First-principles data

r²SCAN ΔSCF on HSE06 geometries predicts that a Zn atom (bonded to 5 O at 1.98 to 2.25 Å; 6.8 Å into the amorphous InGaZnO4 from the interface) in a stack of a-HfO2 on a-InGaZnO4 (remark: atoms' shifts narrowly missed their lab check; one small model of the interface) has a core-level Zn 2p binding-energy shift (relative to the mean line inside the amorphous InGaZnO4) of 0.01 eV.
BEEF-vdW on rescaled rev-vdW-DF2 geometries predicts that one carbon atom incorporated on the aluminum sublattice of NiAl at 2.1 Å below the Al/Ni-terminated (110) face (off-site relaxation of C) (remark: the same calculation in rev-vdW-DF2 missed its lab check on pure metals; metastable, as a structure with a displaced host atom lies lower) has a substitution energy (C taken from gaseous CH4 minus 2 H2, Al returned to solid Al) of 4.90 eV.
r²SCAN (VASP) predicts that interstitial Cu at the antiphase boundary on (110) in GaSb (F-43m) (charge +1, relative to its lowest site in the bulk) (remark: not checked against measurements) has a site energy (4.3 Å from the fault's middle, beside 3 Ga and 3 Sb) of -0.018 eV, a site energy (4.4 Å from the fault's middle, beside 3 Ga and 3 Sb) of 0.031 eV, a site energy (5.4 Å from the fault's middle, beside 4 Sb) of 0.186 eV, a site energy (5.4 Å from the fault's middle, beside 3 Ga and 3 Sb) of -0.013 eV, a site energy (6.5 Å from the fault's middle, beside 3 Ga and 3 Sb) of 0.008 eV and a site energy (7.6 Å from the fault's middle, beside 4 Sb) of 0.218 eV.
optB88-vdW//r²SCAN+rVV10 predicts that the reaction O-H* + Ru(EtCp)(dmpd) → O-Ru(EtCp)* + Hdmpd (Ru(EtCp)(dmpd) = (2,4-dimethylpentadienyl)(ethylcyclopentadienyl)ruthenium) at a full inhibitor layer of bis(dimethylamino)dimethylsilane (bound by SiMe2(NMe2)2 + H* → SiC4H12N* + C2H7N; 0.7 per nm²) on SiOCH model surface of methylated a-SiO2 (2.8 Si-CH3/nm², 1.4 OH/nm²) (A = 1.45 nm² per cell) (remark: not checked against measurements; one patch of a glass that a learned potential made; the slab may have a lower form; the top may be a constrained point on the way into the layer) has a transition-state energy (relative to the separated reactants) of 0.76 eV and a shift of the transition-state energy by the inhibitor (inhibited less uninhibited surface, each at its best site) of 0.65 eV.
rev-vdW-DF2//r²SCAN+rVV10 gives the reaction SiH4 → SiH3* + H* on bare Ru(0001) slab (A = 1.01 nm² per cell) (remark: not checked against measurements; other bonds change too) a reaction energy (from the separated reactants to the adsorbed products) of -2.98 eV.
r²SCAN+rVV10//rev-vdW-DF2 predicts that the transfer of SiCl2 from adsorbed cyclo[C(CH2CH3)(SiCl2)CHCHCHCH] to the (Ni,Si)-terminated (111) face of NiSi to leave an adsorbed EtCp ligand (remark: the same calculation in rev-vdW-DF2 missed its lab check; a lower path, on which other bonds change too, may exist; a much lower path may exist) has an activation barrier from the adsorbed reactant of 1.77 eV.
PBE0-D3(BJ)//ωB97X-D3(BJ) gives the gas-phase dissociative ionization e⁻ + MoPhF5 → MoF5⁺ + Ph + 2 e⁻ (remark: not checked against measurements) a thermochemical threshold energy at 0 K of 11.47 eV.
ωB97M-V without VV10//ωB97X-D3(BJ) predicts that gaseous MoBr(CO)3 (name: bromotricarbonylmolybdenum) has a dipole moment of 1.81 D.